GeS2 (I-42d) by DFT (r2SCAN) → frequency of the lowest Γ-point optical mode (negative values denote imaginary frequencies) 101.9 cm-1
CaB₂HfO₆ (R3̄c, no. 167) by DFT-PBEsol → frequency of the lowest Γ-point optical mode (negative values denote imaginary frequencies) 48.10 cm-1
PtRh₅ (P4/mmm, no. 123) by DFT-PBEsol → frequency of the lowest Γ-point optical mode (negative values denote imaginary frequencies) 88.21 cm-1
GaYCaSi (Amm2, no. 38) by PET-MAD-S 1.6 (machine-learned potential) → frequency of the lowest Γ-point optical mode (negative values denote imaginary frequencies) 109.8 cm-1